Simulation summary

crystal & symmetry & case & theory & remark & result \\
\hline
TiMo2TaS8 & P-6m2 & Re atom occupying a Mo lattice site, on 1 of 6 sublattice sites & hybrid DFT (HSE06) & doubtful & total spin moment m_s of the cell 2.21 Bohr magnetons \\
NbAu2 & P6/mmm & vanadium atom occupying a Nb lattice site, on 1 of 9 sublattice sites & r²SCAN+D3(BJ) & doubtful & total spin moment m_s of the cell 1.586 Bohr magnetons \\
K2NiF4-type Sr2VO4 & - & K atom occupying a vanadium lattice site, on 1 of 5 sublattice sites & HSE03 & - & total spin moment m_s of the cell 1 Bohr magnetons; maximum local spin moment 0.594 Bohr magnetons \\
Ba3NiO4 & R-3c & Sn atom occupying a Ni lattice site, on 1 of 4 sublattice sites & DFT (PBEsol) & - & total spin moment m_s of the cell 6 Bohr magnetons; maximum local spin moment 1.234 Bohr magnetons \\
ZnAlAsSe & R3m & Sb atom occupying a Se lattice site, on 1 of 7 sublattice sites & DFT (PBEsol) & doubtful & total spin moment m_s of the cell 0.327 Bohr magnetons; maximum local spin moment 0.035 Bohr magnetons \\
CaMnF6 & Fm-3m & Ga atom occupying a Mn lattice site, on 1 of 4 sublattice sites & HLE17 & - & total spin moment m_s of the cell 8 Bohr magnetons; maximum local spin moment 2.874 Bohr magnetons \\
HfS3 & P2_1/m & Au atom occupying a S lattice site (site 1 of 3), on 1 of 24 sublattice sites & r²SCAN+D3(BJ) & doubtful & total spin moment m_s of the cell 0.333 Bohr magnetons; maximum local spin moment 0.131 Bohr magnetons \\
Ca3Sn2O7 & Cmc2_1 & N atom occupying an O lattice site (next to 2 Ca and 2 Sn), on 1 of 14 sublattice sites & optB88-vdW & - & total spin moment m_s of the cell 1 Bohr magnetons; maximum local spin moment 0.832 Bohr magnetons \\
Ga4P2AsSb & Pm & neutral Ga-on-As antisite, simulation box of 32 atoms & HISS & doubtful: the moment doesn't fit the electron count, so bands are partly filled on this k-mesh & total spin moment m_s of the cell 1 Bohr magnetons; maximum local spin moment 0.091 Bohr magnetons \\
Mg2InCr3S8 & R-3m & Cl atom occupying a S lattice site (next to 3 Cr and 1 Mg), on 1 of 16 sublattice sites & r²SCAN+rVV10 & not the ground state & total spin moment m_s of the cell 19 Bohr magnetons; maximum local spin moment 3.138 Bohr magnetons \\
YNiO3 & R-3c & neutral Ni-on-Y antisite, 40-atom cell & DFT (r2SCAN) & doubtful: two programs disagree under PBEsol & total spin moment m_s of the cell 9.611 Bohr magnetons \\
hexagonal Gd2O3 & - & Se atom occupying an O lattice site (4-fold site), on 1 of 18 sublattice sites & TASK & - & total spin moment m_s of the cell 84 Bohr magnetons; maximum local spin moment 6.753 Bohr magnetons \\
CaAl2O4 & P2_1/m & Pb atom occupying an Al lattice site (site 1 of 2), on 1 of 8 sublattice sites & revTPSS & - & total spin moment m_s of the cell 0.989 Bohr magnetons; maximum local spin moment 0.215 Bohr magnetons \\
SrAlVO5 & C2/c & neutral vacant O site (3-fold site), simulation box of 32 atoms & GAM & - & total spin moment m_s of the cell 2 Bohr magnetons; maximum local spin moment 0.962 Bohr magnetons \\
Ti4Co7Ge6 & Im-3m & Sb atom occupying a Co lattice site (6-fold site), on 1 of 14 sublattice sites & DFT (PBEsol) & doubtful: two programs disagree under PBEsol & total spin moment m_s of the cell 1.458 Bohr magnetons \\
Ni3In & P6_3/mmc & Sb atom occupying an In lattice site, on 1 of 6 sublattice sites & DFT (r2SCAN) & doubtful & total spin moment m_s of the cell 2.981 Bohr magnetons \\